Relaxed structures from a DFT study of Si on Hf's site next to Zr on Hf's site in HfO2 (P21/c)

They can include metastable forms, forms that only their symmetry keeps from distorting, and reference structures, such as a clean host or a free molecule. Many lattices were held, and may come from another functional. Learned potentials proposed many of the starting structures, and made any amorphous part.

A supercell with the defect (46 Hf, 96 O, 1 Si and 1 Zr atoms), relaxed in r2SCAN:
144
Lattice="-4.2489 10.3633 -5.2169 4.2489 10.3633 5.2169 11.0918 -5.1816 -5.2374" pbc="T T T"
O 5.986 6.614 -7.867
O 6.694 9.067 -7.736
O 6.537 3.749 -7.591
O 8.357 5.916 -7.358
O 8.506 0.92 -7.07
O 3.316 6.039 -7.015
O 8.518 11.264 -7.027
Hf 5.097 4.995 -6.752
Hf 5.105 10.148 -6.757
Hf 7.254 7.515 -6.398
Hf 7.29 2.359 -6.293
Hf 2.205 7.564 -6.317
O 9.026 8.586 -6.11
O 8.943 -1.62 -6.019
O 3.888 3.484 -6
O 9.009 3.496 -6.03
O -1.174 8.639 -6.027
O 3.911 8.654 -6.017
O 10.684 -3.669 -5.552
O 10.847 1.279 -5.35
O 10.843 6.431 -5.385
O 5.786 11.634 -5.353
O 10.903 11.695 -5.353
O 5.732 1.247 -5.338
O 0.625 6.437 -5.341
O 5.733 6.437 -5.301
O 0.617 11.618 -5.332
O 6.216 3.92 -5.055
O 1.128 9.106 -5.102
O 6.238 9.087 -5.135
O -3.841 9.58 -4.75
O 8.107 6.778 -4.578
O -2.243 11.88 -4.472
O 8.067 1.709 -4.411
O 2.936 6.896 -4.41
O 2.948 12.07 -4.424
O 8.088 12.112 -4.404
Hf -0.4 7.939 -4.155
Hf 9.744 7.97 -4.188
Hf 9.785 -2.4 -4.141
Hf 4.655 2.806 -4.136
Hf 9.775 2.805 -4.131
Hf 4.66 7.985 -4.135
Hf -0.479 13.156 -4.13
Hf 4.668 13.172 -4.148
Zr 9.817 13.253 -4.051
Hf 6.887 0.204 -3.701
Hf 11.975 0.221 -3.716
Hf 1.77 5.385 -3.698
Hf 6.871 5.391 -3.701
Hf 11.989 5.403 -3.713
Si -2.833 10.508 -3.741
Hf 1.762 10.582 -3.705
Hf 6.884 10.589 -3.726
Hf 11.983 10.591 -3.715
Hf 6.862 15.788 -3.709
O -1.559 9.507 -3.467
O 8.597 -0.868 -3.404
O 3.454 4.271 -3.377
O 8.589 4.285 -3.4
O 8.562 9.443 -3.447
O 3.462 9.479 -3.407
O 3.47 14.658 -3.418
O 8.549 14.693 -3.404
O 10.403 6.514 -2.768
O 5.306 11.687 -2.752
O 5.316 1.33 -2.727
O 10.444 1.354 -2.725
O 0.213 6.508 -2.727
O 5.295 6.507 -2.715
O 10.418 11.64 -2.738
O 0.162 11.685 -2.732
O 5.277 16.883 -2.737
O 5.794 -1.332 -2.506
O 0.657 3.845 -2.514
O 5.781 3.849 -2.47
O 10.938 3.86 -2.496
O 0.654 9.026 -2.476
O 5.786 9.031 -2.504
O 10.894 9.025 -2.532
O 0.669 14.201 -2.51
O 5.782 14.202 -2.515
O 2.516 0.895 -1.841
O 7.634 0.88 -1.806
O 2.504 6.043 -1.795
O 7.643 6.094 -1.849
O 12.709 6.075 -1.837
O 2.496 11.241 -1.817
O 7.63 11.239 -1.842
O 2.517 16.417 -1.827
Hf 4.223 -0.207 -1.538
Hf 4.207 4.943 -1.502
Hf -0.907 4.969 -1.513
Hf 9.348 4.971 -1.539
Hf -0.875 10.128 -1.503
Hf 4.222 10.147 -1.529
Hf 9.337 10.136 -1.545
Hf -0.892 15.331 -1.522
Hf 4.246 15.317 -1.543
Hf 1.274 2.372 -1.129
Hf 6.447 2.368 -1.094
Hf 11.624 2.407 -1.072
Hf 1.338 7.549 -1.076
Hf 6.428 7.549 -1.094
Hf 11.545 7.584 -1.106
Hf 1.323 12.741 -1.103
Hf 6.458 12.735 -1.107
Hf 1.393 17.888 -1.109
O 8.149 3.485 -0.8
O 13.405 3.511 -0.761
O 3.041 8.655 -0.786
O 8.132 8.66 -0.809
O 3.03 13.842 -0.818
O 3.003 3.447 -0.749
O 4.867 6.421 -0.113
O 9.968 6.45 -0.14
O 4.874 11.624 -0.148
O 5.33 3.896 0.13
O 10.488 3.936 0.097
O 0.26 3.966 0.107
O 0.246 9.111 0.12
O 5.347 9.094 0.138
O 10.453 9.111 0.097
O 0.214 14.31 0.1
O 5.356 14.29 0.097
O 2.079 6.907 0.816
O 7.185 6.882 0.784
O 12.271 6.921 0.783
O 2.058 12.095 0.787
O 7.197 12.054 0.771
O 2.099 17.28 0.797
Hf 3.779 8.007 1.124
Hf 8.897 7.989 1.068
Hf 3.783 13.181 1.062
Hf 6.002 5.385 1.499
Hf 6.018 10.581 1.506
O 2.595 4.28 1.812
O 2.623 9.517 1.83
O 7.715 9.47 1.81
O 2.602 14.672 1.8
O 4.458 11.692 2.429
O 4.452 6.504 2.486
O 4.914 9.041 2.825
Hf 3.368 10.262 3.738
